First-principles data

According to r²SCAN ΔSCF, a Hf atom (bonded to 5 O at 2.08 to 2.17 Å and 1 W at 3.18 Å; 4.3 Å from the defect's centre; 3.0 Å into the monoclinic HfO2(010) from the electrode's outer plane) at C on O's site (1.4 Å outside the electrode's outer plane) in a stack of monoclinic HfO2(010) sandwiched between W(110) electrodes (remark: atoms' shifts narrowly missed their lab check; one small model of the interface; atoms move off their sites; a final state screened by an electron from the metal, up to 1 eV under the poorly screened one; the oxide's binding energies are probably too high) has a difference of the Hf 4f binding energy from that of gaseous HfF4 (the solid's counted from the Fermi level, and the gas's from the vacuum level) of -8.86 eV.